DFT results

crystal & symmetry & functional & remark & maximum zone-center phonon frequency (no LO-TO splitting) [cm^-1] \\
\hline
ordered BeZnS$_{1.5}$Se$_{0.5}$ & P3m1, trigonal & GGA-PBE & without LO-TO splitting & 590 \\
Mn$_{3}$Co$_{3}$Ni$_{2}$N$_{2}$ & Pmmm, orthorhombic & PET-OMat-S (machine-learned potential) & without LO-TO splitting & 687 \\